First-principles data

Compound & Symmetry & Case & Theory & Result \\
\hline
monoclinic Bi2Sb2Se3Te3 & Cm, no. 8 & +1.12% shear strain between [001] and [010] & PBE+D4 & elastic strain energy 0.348 meV atom⁻¹; shear stress τ 0.326 GPa \\
indium(II) telluride & - & two-dimensional (2D) nanosheet & PBEsol & E_vac − E_VBM 5.49 eV \\
tetragonal Ba2ZrHfO6 & P4/mmm, no. 123 & - & PBEsol & formation energy per atom -3.44 eV atom⁻¹ \\
tantalum disulphide & - & two-dimensional (2D) nanosheet, on the lattice of TaSe2 & PBEsol & work function 5.13 eV \\